Computed values

Q: What does r2SCAN+rVV10 give for the ligand transfer F* + Si(CH3)3(NMe2) → NMe2* + SiF(CH3)3, which hands NMe2 to a top Hf atom (originally bonded to 5 F and 1 O) on am-HfO<sub>2</sub> with 6.7 F per nm² of surface (1.19 nm² cell) (remark: one patch of a glass that a learned potential made; the surface is metastable, as it has a lower form)?
A: The Bader charge of the reacting Hf atom at the transition state is 2.79 e, the Bader charge of the reacting F atom at the transition state is -0.85 e, the Bader charge of the reacting Si atom at the transition state is 2.97 e and the Bader charge of the reacting N atom at the transition state is -1.24 e.